β-Ga2O3 (C2/m), S on O's site next to Zn on Ga's site, charge -1, on the O site with 3 Ga at 1.84 to 1.94 Å and the Ga site with 4 O at 1.84 to 1.87 Å, atom: S with 1 Zn at 2.21 Å, 2 Ga at 2.25 Å and 4 O at 2.85 to 2.86 Å, part of the defect; HSE06 ΔSCF on r2SCAN geometries (remark: such values missed their lab check, which had only other elements); S 2p BE shift referenced to the sulfur-on-oxygen defect with charge 0: -0.78 eV